Compound & Space group & Functional & Result & lab value \\
\hline
ferroelectric LiNbO3 & R3c & an optimally tuned hybrid with spin-orbit coupling & calculated band gap 5.5 eV & optical gap 3.7 eV (298 K) \\
Nb4ZnSi & P4/mcc & DFT-r2SCAN & density 7.80 g/cm³; energy above competing phases 48 meV/atom; cohesive energy 5.66 eV/atom; states at Fermi level 0.64 per eV per atom & - \\